Computed values

Crystal & Case & Method & Remark & Core-level Ti 2p3/2 binding-energy shift (relative to the substrate's own line) [eV] \\
\hline
TiN(111) with a mixed O/OH termination (O:OH = 2:1) filling all sites of the next N layer & surface Ti atom (bonded to 3 O, and to N of the adsorbate; 0.6 Å above the adsorbate-free surface's top heavy atom) beside intact adsorbed NH2, coverage 1.08 per nm² & RPBE ΔSCF on r2SCAN+rVV10 geometries & its lab check passed, but had no case like this; an idealized termination; at best metastable, as a reacted form is lower; a bond of the surface opens & 1.03 \\